[DFT-PBEsol] cobalt germanide CoGe₂ (I4/mmm, No. 139): volume = 13.8 Å³/atom
[DFT-r2SCAN] aluminum sulfide Al₂S₃ (C2/c, No. 15): mean distance from the S site to its 4 nearest neighbours = 2.422 Å